DFT results

yttrium tantalum oxide (YTaO₄) (space group C2/m) was studied in SOGGA11, where its electron effective mass equals 1.08 m_0. Within PET-OMat-S (machine-learned potential), Hf₂PbGeO₈ (space group Cmm2) (remark: without LO-TO splitting) is found to have a highest Γ-point phonon frequency of 743 cm⁻¹. Within MACE-MPA-0 (machine-learned potential), sodium dysprosium sulfide (NaDyS₂) (space group R3̄m) ((112̄0) biaxial strain, ε = +1%) (remark: without LO-TO splitting) is found to have a highest Γ-point phonon frequency of 260 cm⁻¹. calcium nitride (Ca₃N₂) (space group P3̄m1) ((101̄0) biaxial strain, ε = +1.2%) was studied in PBEsol (remark: without LO-TO splitting), where its highest Γ-point phonon frequency equals 414 cm⁻¹.